niobium indium carbide MAX phase, +0.75% isotropic strain within the (11-20) plane
functional: CHGNet 0.3.0 (machine-learned potential)
strain energy: 0.537 meV/atom
average in-plane normal stress (+ tensile, − compressive): 0.840 GPa

MgZnO2 (space group R-3m), -1.6% uniaxial strain along [1-100]
functional: rigid-ion Morse (force field)
strain energy: 2.080 meV/atom
stress along the uniaxial loading direction (positive for tension): -4.494 GPa